compound & case & method & remark & out-of-plane IR intensity per cell [km/mol] \\
\hline
α-cristobalite SiO₂(101) with a single-silanol density of 4.9 nm⁻² & band of the O-H stretch of weakly hydrogen-bonded OH bonded to Si (mixed with the O-H stretch of OH bonded to Si; the higher in wavenumber of 2 such; one mode per cell) at the reacting site after the step O-SiMe3* + AlMe3 → O-AlMe2* + SiMe4 (earlier: SiMe3(NMe2) binds at O-H and loses NMe2 as HNMe2), cell covering 1.6 square nanometres & rev-vdW-DF2 & not checked against measurements; the product may have lower forms & 1.4 \\